Calculated properties

Formula; Space group; Functional; Remark; net spin moment [μB per atom]
GeB2O5; P21; hybrid DFT (HSE06); -; 0.00
Ti3Nb3Sb2; R32; r2SCAN+rVV10; -; 0.00
Ca2BiNbO6; P21/c; DFT (r2SCAN); -; 0.00
DyNi4In; F-43m; DFT (r2SCAN); 4f moments left out; 0.00